Q: What does HSE06 on r2SCAN geometries give for a Ga atom (bonded to 4 O; to 5 O without the defect; 3.11 Å from the defect) at interstitial H (charge -1; as a hydroxyl; nearest metals Ga at 2.4 Å, Zn at 2.5 Å, Zn at 2.5 Å, Zn at 2.9 Å and Ga at 3.1 Å) in reduced-density amorphous InGaZnO4 (ρ = 5.53 g cm⁻³) (remark: such values missed their lab check; a learned potential made the glass; it may ionize in a larger cell; metals trap two of the electrons, and in HSE06 such forms are almost never as stable as charge +1; includes a lasting rearrangement of the glass)?
A: The ⁷¹Ga QCC (C_Q) is 13.1 MHz.

Task: estimate the r²SCAN result for a Ga atom (bonded to 5 O at 1.83 to 2.09 Å) in amorphous In-Ga oxide (In:Ga = 2:1) (defect-free, quenched sample 1) (remark: such values missed their lab check; a learned potential made the glass).
Answer: ⁷¹Ga QCC (C_Q) -24.9 MHz and quadrupolar asymmetry parameter ηQ 0.33

Task: estimate the r²SCAN result for a Ga atom (bonded to 4 O at 1.80 to 1.90 Å) in amorphous In-Ga-Zn oxide (In:Ga:Zn = 4:1:1) (defect-free, quenched sample 4) (remark: such values missed their lab check; a learned potential made the glass).
Answer: ⁷¹Ga QCC (C_Q) -18.9 MHz and quadrupolar asymmetry parameter ηQ 0.34

Q: What does r²SCAN give for a Ga atom (bonded to 4 O; 3.67 Å from the defect) at interstitial H (charge +1; as a hydroxyl; nearest metals Ga at 2.4 Å, In at 2.6 Å, In at 2.6 Å, Zn at 2.7 Å and Zn at 2.9 Å) in a-InGaZnO (In:Ga:Zn = 1:3:6) (remark: such values missed their lab check; a learned potential made the glass)?
A: The ⁷¹Ga QCC (C_Q) is 24.4 MHz and the quadrupolar asymmetry parameter ηQ is 0.39.

Task: estimate the HSE06 on r2SCAN geometries result for a Ga atom (bonded to 4 O at 1.80 to 1.90 Å) in amorphous gallium-zinc oxide (1:1 Ga:Zn) (defect-free, melt-quenched sample 2) (remark: such values missed their lab check; a learned potential made the glass).
Answer: ⁷¹Ga QCC (C_Q) 15.2 MHz

Q: What does HSE06 on r2SCAN geometries give for a Ga atom (with a share of the trapped electrons; neighbours O at 1.88, 1.92 and 1.94 Å; nearest metal Ga at 2.41 Å; 3.23 Å from the defect) at interstitial H (charge -1; as a hydroxyl; nearest metals Ga at 2.3 Å, Ga at 2.4 Å, Ga at 2.4 Å, Ga at 2.9 Å and Ga at 3.0 Å) in amorphous Ga-Zn oxide (Ga:Zn = 5:1) (remark: such values missed their lab check; a learned potential made the glass; metals trap two of the electrons, and in HSE06 such forms are almost never as stable as charge +1; the sign means little, as η is near 1)?
A: The ⁷¹Ga QCC (C_Q) is 34.8 MHz and the quadrupolar asymmetry parameter ηQ is 0.96.

Task: estimate the LAK on r2SCAN geometries result for a Ga atom (bonded to 4 O; 3.70 Å from the defect) at interstitial H (charge -1; as H on metal; nearest metals In at 1.8 Å, In at 2.1 Å, In at 2.9 Å, In at 2.9 Å and In at 3.2 Å) in amorphous In-Ga-Zn oxide (In:Ga:Zn = 10:1:1) (remark: such values missed their lab check; a learned potential made the glass; usually not the lowest form at this charge).
Answer: ⁷¹Ga QCC (C_Q) -9.9 MHz

Task: estimate the LAK on r2SCAN geometries result for a Ga atom (bonded to 4 O; 3.81 Å from the defect) at interstitial H (charge +1; as a hydroxyl; nearest metals Ga at 2.4 Å, In at 2.7 Å, In at 2.7 Å, Ga at 3.0 Å and Zn at 3.3 Å) in a-InGaZnO (In:Ga:Zn = 1:3:2) (remark: such values missed their lab check; a learned potential made the glass).
Answer: ⁷¹Ga QCC (C_Q) 11.6 MHz